Simulation summary

[PBEsol+SOC] Ba2MnZn2As2O2 (space group I4/mmm), -1% biaxial strain in the (001) plane: density of states within about 0.2 eV of the Fermi energy = 0.338 states/eV per atom, largest single-site spin moment (m_max) = 4.085 μB, maximum on-site orbital magnetic moment (absolute value) = 0.006 μB
[DFT-PBEsol] tetragonal Ti2VB2 (space group P4/mbm, #127): intrinsic resistivity at 300 K = 23.4 μΩ cm
[PET-OMat-S (machine-learned potential)] tetragonal Cu2AuIn (space group P4/mmm, #123): elastic stiffness constant C44 = 48.56 GPa, VRH Poisson's ratio = 0.375, speed of sound (longitudinal, polycrystalline) = 3.579 km s⁻¹, polycrystalline shear wave velocity = 1.598 km s⁻¹, ΘD (elastic) = 214.0 K
[DFT-PBEsol] tetragonal NbWGe2Si2 (space group P4mm, #99): bulk modulus B = 188 GPa
[DFT (LDA)] rhombohedral SiCl3 (space group R-3, #148), under an applied pressure of 6 GPa: V/N = 20.1 Å³/atom
[PET-OMAD-S (machine-learned potential)] rhombohedral V2C (divanadium carbide) (space group R-3m, #166), in the unit cell of Mo2C: frequency of the lowest Γ-point optical mode (negative values denote imaginary frequencies) = 250.8 cm⁻¹
[hybrid DFT (HSE06)] hexagonal ZrPtNiGa (space group P-6m2, #187) (remark: without LO-TO splitting): maximum zone-center phonon frequency (no LO-TO splitting) = 234 cm⁻¹
[DFT-PBEsol] tetragonal ordered Hf0.5Ti0.5SiO4 (space group I-4m2, #119): Hill shear modulus = 110.1 GPa, polycrystalline Young's modulus (Hill) = 285.0 GPa, highest Gamma-point phonon wavenumber of the calculated cell = 1055 cm⁻¹, alloy formation enthalpy from the I41/amd parent compounds HfSiO4 and TiSiO4 = 15.77 meV per atom, VRH Poisson's ratio = 0.295, speed of sound (longitudinal, polycrystalline) = 8.248 km s⁻¹
[PET-OMat-S (machine-learned potential)] CuTlO2 (space group R-3m) (remark: without LO-TO splitting): maximum zone-center phonon frequency (no LO-TO splitting) = 596 cm⁻¹
[PBEsol+SOC] monoclinic Fe6Co4NiPt (space group C2/m, #12): density of states within about 0.4 eV of the Fermi energy = 1.004 states/eV per atom, largest single-site spin moment (m_max) = 2.707 μB, maximum on-site orbital magnetic moment (absolute value) = 0.069 μB
[DFT (r2SCAN)] tetragonal Sc2InN3 (space group I4/mmm, #139), under an applied pressure of 10 GPa: computed minimum direct band gap = 0.913 eV
[DFT-PBEsol] orthorhombic Ba3Sn2O7 (space group Cmmm, #65): computed minimum direct band gap = 1.973 eV
[DFT-PBEsol] InGaAl2P4 (space group Cm): V/N = 21.5 Å³/atom
[DFT-PBEsol] monoclinic Nb2Ti2CN (space group Pm, #6) (remark: doubtful: it relaxed to a cell whose proportions differ from the given one's by over 8%; without LO-TO splitting): maximum zone-center phonon frequency (no LO-TO splitting) = 677 cm⁻¹
[r2SCAN+D3(BJ)] rhombohedral ordered In0.75Ga0.25Se0.75S0.25 (space group R3m, #160), under an applied pressure of 1 GPa: V/N = 26.6 Å³/atom
[BEEF-vdW] trigonal LiTlZrF6 (space group P312, #149), -3% (0001) biaxial strain: computed bandgap energy = 5.46 eV